Simulation summary

WS2, doped with 10^20.7 cm⁻³ Nb, grown at 1100 °C with anion share 0.9 | VASP (PBEsol) | decimal logarithm of the hole number density per cubic centimetre 20.70 | chemical potential excess over saturation -0.229 eV
WSe2 doped to 10^18.9 cm⁻³ with arsenic and grown at 1025 °C with the anion chemical potential a fraction 0.25 of the way from the anion-poor to the anion-rich limit | HSE06 defect energies with mass action | decimal logarithm of the hole number density per cubic centimetre 17.94 | chemical potential excess over saturation -0.355 eV
CuBr doped to 10^16 cm⁻³ with lithium and grown at 100 °C with the anion chemical potential a fraction 1 of the way from the anion-poor to the anion-rich limit | HSE (33% exact exchange) defect energies in mass action | decimal logarithm of the hole number density per cubic centimetre 18.68 | log₁₀ solid solubility (cm⁻³) 21.43 | chemical potential excess over saturation -0.402 eV
ZnTe doped to 10^19.23 cm⁻³ with phosphorus and grown at 1000 °C with the anion chemical potential a fraction 0.23 of the way from the anion-poor to the anion-rich limit | Our DFT code (r2SCAN) | decimal logarithm of the hole number density per cubic centimetre 19.23 | chemical potential excess over saturation -0.660 eV